First-principles data

crystal, symmetry, case, method, remark, result
ZnIn4Ga5, P1, "Cd substituting for Ga (site 1 of 5), 1 in 15", r2SCAN, -, density of states within about 0.4 eV of the Fermi level 0.380 states/eV per atom
Ti3AgS6, P-31c, "neutral Ti interstitial, 40-atom cell", PBEsol, -, density of states within about 0.4 eV of the Fermi level 0.522 states/eV per atom
La2FeNiGe4, Amm2, -, r2SCAN, -, density of states within about 0.4 eV of the Fermi level 0.501 states/eV per atom; spin polarisation near the Fermi level -21.65 %; largest spin moment on one atom 2.512 μB
Ta₂MoRh₉, "P4/mmm, tetragonal", -, r²SCAN+SOC, -, density of states within about 0.4 eV of the Fermi level 0.596 states/eV per atom
Pd6Al5, C2/m, "Cd substituting for Pd (13-fold site), 1 in 18", r²SCAN+SOC, doubtful: a label or description may not fit the structure that was computed, density of states within about 0.4 eV of the Fermi level 0.366 states/eV per atom
PtPd₅, "C2/m, monoclinic", -, optB88-vdW, -, density of states within about 0.4 eV of the Fermi level 1.707 states/eV per atom
Mo₃VTe₈, "Imm2, orthorhombic", -, rVV10, -, density of states within about 0.4 eV of the Fermi level 0.396 states/eV per atom; spin polarisation near the Fermi level -11.83 %; largest spin moment on one atom 0.697 μB
SrPd₂Al, "R-3m, rhombohedral", -, HSE06, -, density of states within about 0.4 eV of the Fermi level 0.373 states/eV per atom
Y₃Mn₂Ge₇, "P2/m, monoclinic", "neutral germanium vacancy defect (site 2 of 4), 24-atom supercell", PBEsol, doubtful, density of states within about 0.4 eV of the Fermi level 0.659 states/eV per atom; spin polarisation near the Fermi level -3.97 %; net spin moment of the cell 1.571 μB; largest spin moment on one atom 2.526 μB
Re3As7, Im-3m, "Ge substituting for As (next to 1 As and 3 Re), 1 in 28", PBEsol, -, density of states within about 0.4 eV of the Fermi level 0.426 states/eV per atom
Nb₁₀MoWSn₄, "I-42m, tetragonal", -, WC, -, density of states within about 0.4 eV of the Fermi level 1.024 states/eV per atom
ScPt₂Si, "Cmcm, orthorhombic", -, rSCAN, -, density of states within about 0.4 eV of the Fermi level 0.281 states/eV per atom